DFT results

When Hf2TaVC4 in I4/mmm is calculated with DFT-r2SCAN, the formation enthalpy is -0.8 eV/atom.
When rhombohedral ordered In0.2Al0.8N in R3m is calculated with PET-OMat-S (machine-learned potential), the formation enthalpy is -1.1 eV/atom.